Simulation summary

compound & symmetry & functional & abs. cross section per particle volume (small sphere in water, 400–700 nm) [μm²/μm³] & abs. cross section per particle volume (small sphere in water, 700–1350 nm) [μm²/μm³] \\
\hline
Mg3Ag & P6_3/mmc & r2SCAN meta-GGA & 8.7 & 2.4 \\
MoMnB3 & Cmcm & r2SCAN meta-GGA & 14 & 3.9 \\
L21 Pd2MnGe & - & r2SCAN meta-GGA & 22 & 8.0 \\
LaNi5P3 & Cmcm & r2SCAN meta-GGA & 19 & 6.1 \\
YFeCo & Imma & r2SCAN meta-GGA & 15 & 4.1 \\
Sr3Pd4In2 & C2/m & r2SCAN meta-GGA & 33 & 6.3 \\
CeSbN & P4/nmm & r2SCAN meta-GGA & 18 & 5.1 \\
Cu7Ga & Fm-3m & r2SCAN meta-GGA & 24 & 1.4 \\
Sr2FeSnO6 & P4/mmm & r2SCAN+U & 8.9 & 12 \\
Ni2AuTe3 & P-3m1 & r2SCAN meta-GGA & 17 & 3.6 \\
BaNiPdGe2 & I-4m2 & r2SCAN meta-GGA & 26 & 6.6 \\
AgAuTe2 & C2/m & r2SCAN+rVV10 & 26 & 3.0 \\